Calculated properties

[PBEsol] cobalt monosilicide (P2₁3, #198), boron atoms randomly occupying silicon lattice sites, defect concentration 12% on the Si sublattice, 6.2 per 100 sites overall, FM starting configuration: minimum B–B nearest-neighbor distance = 2.54 angstrom, minimum B–Si nearest-neighbor distance = 2.49 angstrom, minimum B–Co nearest-neighbor distance = 2.06 angstrom, minimum Si–Si nearest-neighbor distance = 2.59 angstrom, minimum Si–Co nearest-neighbor distance = 2.21 angstrom, minimum Co–Co nearest-neighbor distance = 2.47 angstrom